Computed values

crystal  space group  theory  remark  mixing enthalpy with respect to C2/m Ga2O3 and C2/m Gd2O3 [meV/atom]
GdGa3O6  No. 12  r²SCAN  doubtful: the cell and its end members may not have kept one structure  83.87